First-principles data

| Crystal | Symmetry | System | Theory | Remark | Result |
|---|---|---|---|---|---|
| a-SiOₓ (x = 1.75, Si40O70 model) | - | one triplet O2 molecule, at one cell's bottleneck, in a ring of 7 Si and 7 O atoms, centred 1.99 Å from the nearest atom of the undisturbed glass, closest contact O to O 2.49 Å | rev-vdW-DF2 on r²SCAN+rVV10 geometries | not checked against measurements; the glass is a bond-switching model; the search can miss sites where the gas takes an electron or reacts | energy barrier for permeation from the gas phase to the highest saddle point on the most favourable path through the glass 0.83 eV; activation energy for diffusion, from the most stable site to the top of the easiest path through the glass 1.12 eV |
| aqueous cleavage of the Si-O bond of Si(OH)3-OB(OH)3⁻ (a cluster model of borosilicate glass) by HF with H3PO4 | - | 3 extra explicit H2O, [preassociated etchant] = 1 M, associative alternative to the lowest-energy path found | ωB97M-V/SMD//B3LYP-D4 | this method missed its lab check | Gibbs free energy barrier at 25 °C (largest rise from the reactants or any preceding minimum) 55.0 kJ/mol |
| In2O3 in the amorphous state | - | O atom (bonded to 4 In; 2.61 Å from the defect) at interstitial H (charge -1; as H on metal; nearest metals In at 2.1 Å, In at 2.2 Å, In at 2.4 Å, In at 2.5 Å and In at 3.2 Å) | LAK on r²SCAN geometries | such values missed their lab check; a learned potential made the glass; usually not the lowest form at this charge; includes a lasting rearrangement of the glass | ¹⁷O quadrupole coupling C_Q (eQV_zz/h) -2.24 MHz |
| beta-Si3N4 | - | Tc on the Si site, spin state with total moment 1 μB for defect charge 0 and 0 μB for defect charge -1 | r2SCAN | this method missed its lab check | ε(1-/0) − E_v 2.62 eV; E_c − ε(1-/0) 2.37 eV |
| NH2 adsorbed on PF3-precovered Mo(110) with 3.6 PF3 per nm² | - | slab cell with a surface area of 1.12 nm² | r²SCAN+rVV10//rev-vdW-DF2 | the same calculation in rev-vdW-DF2 missed its lab check on clean surfaces | energy of formation from NH3(g) and H2(g) -1.37 eV; change in adsorption energy relative to the clean surface (positive = weaker binding) -0.07 eV |
| the gas-phase protolysis MoH2Cp2 + HBr → MoHCp2Br + H2 | - | - | PBE0-D3(BJ)//ωB97X-D3(BJ) | the same calculation in ωB97M-V missed its lab check on transition metals' reaction enthalpies | ΔH of reaction at 298 K -65.1 kJ/mol |
| the aqueous reaction H3PO4 + Ge(OH)(OGeH3)3 → P(O)(OH)2(OGe(OH)(OGeH3)2) + GeH3(OH) | - | undissociated molecules at 1 mol/L in pure water, no explicit solvent | ωB97M-V/SMD//B3LYP-D4 | checked against only a few measurements | Δ_rG(25 °C) -4.0 kJ/mol; electronic energy change of the reaction -9.4 kJ/mol |
| fluorinated β-Ga2O3(010), with 11.6 F per nm² | - | ligand transfer F* + B(NMe2)3 → NMe2* + BF(NMe2)2, which hands NMe2 to a top Ga atom (originally bonded to 3 F and 2 O), 1.37 nm² cell | HSE06-D3(BJ)//r²SCAN+rVV10 | not checked against measurements; the surface is metastable, as it has a lower form | energy of the most strongly bound state found relative to the separated reactants -2.13 eV; ΔE_r from the lowest-energy bound state found to the separated products 0.96 eV |
| Cu | Fm-3m, No. 225 | Ni-P complex formed by replacing two Cu atoms with one Ni and one P, 2.29 Å pair in a 108-site cell, parent sites 2.53 Å apart, 4 host atoms common to both first shells | r2SCAN | - | change in relaxation volume upon pair formation -0.2 Å³; maximum displacement d_max of the host atoms 0.04 angstrom; Bader charge on Ni -0.03 e; shortest Ni-Cu interatomic distance 2.51 angstrom; Ni off-site displacement 0.09 angstrom; Bader charge on P -0.52 e |
| interstitial Ni in amorphous La2Si2O7 | - | total charge +2, E_F halfway between the band edges, sample mean over cells with the metal at each cell's lowest-energy site | PBEsol on r²SCAN geometries | not checked against measurements; a learned potential made the glass; an electronic state is unsure; the glass settled further in some cells | solution energy referenced to bulk Ni 1.70 eV; solution energy relative to an isolated Ni atom -3.76 eV |
| IrH(PF3)4 + NH2 → Ir(PF3)4 + NH3 (abstraction, gas phase) | - | - | PW6B95-D3(BJ)//ωB97X-D3(BJ) | the same calculation in ωB97M-V missed its lab check on activation energies; strong spin-orbit coupling is left out | enthalpy of the doublet transition state relative to the separated reactants at 298 K -9.4 kJ/mol |
| 2H-MoS2 (P63/mmc) with Re on 3.12% of the Mo sites (5.8×10²⁰ cm⁻³) | - | bulk layered crystal, periodic array of neutral dopants, at the undoped r2SCAN+rVV10 lattice, no spin-orbit coupling | TASK on r²SCAN+rVV10 geometries | the same calculation in HSE06 missed its lab check | free-carrier optical mass for light polarised along c (rigid-band host, equal electron concentration) 10.2 mₑ; Drude effective mass transverse to the c axis of the dopant-free host with the same number of electrons in rigid bands 0.502 mₑ |